Computed values

compound  method  remark  E_segr vs the same defect in bulk RhAl (<0 = bound) [eV]
migration of interstitial N along the Σ5 (310) symmetric tilt grain boundary about [001] in CsCl-structured RhAl  PBEsol  not checked against measurements  -2.61